Computed values

PW91 predicts that monoclinic In2Al2SbPAs2 (Pm) (remark: doubtful: it includes the strain energy of another functional's geometry) has a ΔH_mix relative to InAlPAs (Pmn21) and InAlSbAs (Pmn21) of 14.88 meV per atom.